{"formula": "TiN(100) (clean surface)", "case": "reaction Mo(CO)6 → Mo(CO)5* + CO* at a full inhibitor layer of trimethoxy(propyl)silane (bound by Si(nPr)(OMe)3 → SiC5H13O2* + CH3O*; 1.7 per nm²), 1.78 nm² cell", "xc": "r²SCAN+rVV10", "remark": "not checked against measurements; an unconfirmed saddle", "TS energy relative to separated reactants [eV]": 0.14, "activation energy from the adsorbed state [eV]": 0.78, "change in transition-state energy due to the inhibitor (inhibited − uninhibited, most favorable site on each) [eV]": 1.23}
{"formula": "adsorbate-free amorphous HfO2", "case": "reaction HfCp(NMe2)3 → Hf(C5H5)(NMe2)2* + NMe2* (HfCp(NMe2)3 = (cyclopentadienyl)tris(dimethylamido)hafnium), 1.19 nm² cell", "xc": "ωB97M-V//r²SCAN+rVV10", "remark": "r2SCAN+rVV10 missed its lab check on barriers; one patch of a glass that a learned potential made", "TS energy relative to separated reactants [eV]": -3.22}
{"formula": "bare Ru(0001) surface", "case": "reaction Hf(NMe2)4 → C8H23HfN4* + H* (by C-H scission; Hf(NMe2)4 = tetrakis(dimethylamido)hafnium) at a full inhibitor layer of 1-hexene (bound by BuCHCH2 → C6H11* + ½ H2; 4.4 per nm²), 1.57 nm² cell", "xc": "r²SCAN+rVV10", "remark": "not checked against measurements; the inhibitors move aside, over an unknown barrier", "TS energy relative to separated reactants [eV]": 1.69, "activation energy from the adsorbed state [eV]": 2.42, "change in transition-state energy due to the inhibitor (inhibited − uninhibited, most favorable site on each) [eV]": 5.27, "reaction energy to the adsorbed products, relative to the separated reactants [eV]": 0.89}
{"formula": "amorphous SiO2 with 4.1 OH per nm²", "case": "reaction O-H* + Mo(NMe2)4 → O-Mo(NMe2)3* + HNMe2 (Mo(NMe2)4 = tetrakis(dimethylamido)molybdenum) at a full inhibitor layer of bis(dimethylamino)dimethylsilane (bound by SiMe2(NMe2)2 + H* → SiC4H12N* + C2H7N; 2.1 per nm²), less one molecule per cell,, 1.45 nm² cell", "xc": "optB88-vdW//r²SCAN+rVV10", "remark": "not checked against measurements; one patch of a glass that a learned potential made; the reference layer relaxed to a lower form; the slab has a lower form", "TS energy relative to separated reactants [eV]": -0.52, "activation energy from the adsorbed state [eV]": 0.48, "reaction energy to the adsorbed products, relative to the separated reactants [eV]": -1.35, "ΔE_rxn (separated reactants → separated products) [eV]": -0.85}